DFT results

At the rVV10 level, ordered WS0.5Se1.5 [P3m1] (+0.75% [1-100] uniaxial strain) shows an energy relative to the unstrained cell of 0.533 meV/atom and a uniaxial stress, positive in tension of 1.307 GPa.
At the optB88-vdW level, B6N5P [R32] shows a mean electron mass of 0.73 electron masses.
At the HSE06@PBE level, SnSi4C5 [P3m1] shows a theoretical smallest direct gap of 3.174 eV.
At the PET-OMat-S (machine-learned potential) level, AsGaInP [Pmn21] shows an energy of formation of -0.3 eV per atom.
At the GW (G₀W₀@PBE) level, GeSi5 [I-4m2] shows a theoretical smallest direct gap of 1.125 eV.
According to MACE-MPA-0 (machine-learned potential), PtNiSi [P3m1] has a bulk modulus of 166 GPa.
According to PBE+U, Ba3Cr2O9Te [P63mc] has a largest spin moment on one atom of 2.870 μB.
According to GGA-PBEsol, HfO4V [I-4m2] (AFM, alternating (101) planes) has a volume of 12 Å³ per atom.
At the LDA level, AlLa2O6Sc [P4/mmm] (at a pressure of 4.5 GPa) shows a change in volume of -2.119 %.
At the PBE+D3(BJ) level, LiBaBi [P-62m] (+2% uniaxial strain along [0001]) shows a theoretical band gap of 0.5 eV.
At the LDA level, KScO2 [I41/amd] (remark: doubtful: it includes the strain energy of another functional's geometry) shows an energy of formation of -2.8 eV per atom.
At the PBE+D3(BJ) level, LiNbO3-type magnesium metasilicate (-1.6% [1-100] uniaxial strain) shows an energy relative to the unstrained cell of 2.859 meV/atom and a uniaxial stress, positive in tension of -6.681 GPa.